compound & space group & system & method & remark & result \\
\hline
ordered Hf$_{0.5}$Zr$_{0.5}$O$_{2}$ & Pc & pair made of Mg substituting for Hf and Ti substituting for Hf, polar orthorhombic phase, Hf and Zr in alternate (001) planes, charge -1, spin 1/2, about C1 symmetry & DD-PBE0 on HSE06 geometries & this charge is never the stable one & spin population summed over all Hf atoms -0.01 electrons; spin population summed over all Mg atoms 0.00 electrons; spin population summed over all O atoms 1.03 electrons; spin population summed over all Ti atoms 0.00 electrons; spin population summed over all Zr atoms -0.02 electrons \\
reaction Ir(acac)(CO)$_{2}$* → Ir(CH$_{3}$C(O)CC(CH$_{3}$)O)(CO)$_{2}$* + H* on Ir(111) precovered with 5.6 NH per nm² & - & 1.61 nm² cell, acac: acetylacetonate & rev-vdW-DF2 & this method missed its lab check on clean surfaces' barriers; the layer has a lower arrangement that the search missed; the barrier may be far too high, as the path may not begin at the reactant's lowest pose; the layer rearranges into a higher form than its reference, and a lower one may exist; the search may have missed a lower arrangement of the layer; it binds differently on the clean surface & transition-state destabilisation relative to the clean surface, both energies referenced to the gas (positive = less stable) 0.85 eV \\
amorphous phase of In-Ga-Zn-O with 2:3:1 cation stoichiometry & - & O atom (neighbours Ga at 1.86 Å (which has 4 O), Ga at 1.91 Å (3 O), In at 2.13 Å (5 O); 2.89 Å from the defect) at an O vacancy holding one H (charge 0; as H on metal; the missing O was bonded to 1 In, 2 Ga and 1 Zn; nearest metals Ga at 1.8 Å, Ga at 2.2 Å, In at 2.4 Å, Zn at 2.9 Å and Ga at 3.6 Å) & HSE06 on r²SCAN geometries & not checked against measurements; a learned potential made the glass; it may ionize in a larger cell; this form is never the stable one in HSE06 & isotropic hyperfine interaction constant of the ¹⁷O nucleus -77.0 MHz; smallest-magnitude principal value of the ¹⁷O hyperfine tensor -65.0 MHz; intermediate-magnitude principal value of the ¹⁷O hyperfine tensor -65.0 MHz; ¹⁷O HFC tensor principal value of greatest magnitude -101 MHz \\
α-cristobalite SiO2(101) with 4.9 single silanols per nm² & - & band of the antisymmetric deformation of CH3 bonded to Si (6 modes per cell) at the reacting site before the step O-SiMe3* + [AlMe2(OiPr)]2 → O-Al2Me3(OiPr)2* + SiMe4 (earlier: SiMe3(NMe2) binds at O-H and loses NMe2 as HNMe2), 1.6 nm² cell & r²SCAN+rVV10 & not checked against measurements & IR intensity per cell with the field normal to the surface 9.5 km/mol \\
Al$_{2}$O$_{3}$(0001) (α phase, clean surface) & - & W atom (bonded to O and 4 Cl, and to O of the surface) of intact adsorbed WOCl4, coverage 0.73 per nm² & r²SCAN on r²SCAN+rVV10 geometries & partly dissociated, with a bond stretched by over 18%; at best metastable, as a reacted form is lower; a bond of the surface opens & ground-state Bader charge of W 2.72 e \\
ordered Mg$_{0.5}$Zn$_{0.5}$Se & P$\bar{4}$m2 & Mo substituting for Zn, an ordered alloy & r²SCAN+rVV10 & - & molybdenum Bader net charge at a total defect charge of +2 1.31 e; molybdenum Bader net charge at a total defect charge of +1 1.19 e; molybdenum Bader net charge at a total defect charge of 0 0.97 e; molybdenum Bader net charge at a total defect charge of -1 0.60 e \\
diamond-cubic Ge & Fd-3m & Fe on Ge's site, at the measured lattice, charge -2, spin 2, about D2d symmetry, nucleus: Ge with 4 Ge at 2.45 Å, 7.99 Å from the atom with the most spin, mean of 8 alike & DFT-HSE06 & the isotropic part lacks core polarization & smallest-magnitude principal value of the ⁷³Ge hyperfine tensor -0.89 MHz; ⁷³Ge A-tensor principal component (second largest in magnitude) -0.89 MHz; principal ⁷³Ge HFCC of greatest magnitude -1.05 MHz \\
Ti$_{3}$SiC$_{2}$ & P6$_{3}$/mmc & vacancy-assisted Pd migration, on Si's site, paired with a vacancy of Si & DFT-r2SCAN & not checked against measurements & E$_{b}$(solute–vacancy), with E$_{b}$ > 0 for attraction -0.03 eV \\
amorphous Ga-Zn oxide (Ga:Zn = 1:1) & - & Zn atom (bonded to 4 O; 2.65 Å from the defect) at interstitial H (charge -1; as H on metal; nearest metals Zn at 1.7 Å, Ga at 1.8 Å, Zn at 2.6 Å, Ga at 2.7 Å and Zn at 2.7 Å) & DFT-r2SCAN & not checked against measurements; a learned potential made the glass; usually not the lowest form at this charge; without the cell's charged background, about 0.2 eV higher per unit of positive charge; with the core hole its sign may differ & ΔE$_{B}$(Zn 1s, initial state) with respect to the pristine-film Zn average 0.27 eV; change in the atom's initial-state Zn 1s binding energy on introducing the defect 0.04 eV \\
Ti & P6$_{3}$/mmc & diffusion of interstitial P & r²SCAN+rVV10 on rescaled r²SCAN geometries & not checked against measurements; reaching this path from the most stable site may cost more & activation barrier for 3D migration neglecting zero-point vibrational energy 1.05 eV; energy barrier to diffusion in 3D with zero-point vibrational energy from r2SCAN 1.02 eV \\
Si–H bond breaking in the silicon cluster model Si(SiH$_{3}$)$_{2}$(OH)–H by the OH⁻ anion and N(CH$_{3}$)$_{4}$⁺ cation in aqueous solution & - & 3 further explicit waters, etchant at 1 mol/L, its parts already together, an alternative to the lowest path found, associative path & LC-ωPBE-D3(BJ)/SMD//B3LYP-D4 & this method missed its lab check & Gibbs free energy barrier at 25 °C (largest rise from the reactants or any preceding minimum) 64.6 kJ mol⁻¹ \\
individual Ge atom on the (0001) surface of Hf & - & - & transition-state theory on PBEsol & the same calculation in r2SCAN+rVV10 missed its lab check on barriers & single-path hopping rate in the most favourable direction at 25 °C 6.8e+08 s⁻¹; single-path hopping rate in the most favourable direction at 100 °C 3.5e+09 s⁻¹; single-path hopping rate in the most favourable direction at 250 °C 2.3e+10 s⁻¹; single-path hopping rate in the most favourable direction at 400 °C 6.6e+10 s⁻¹ \\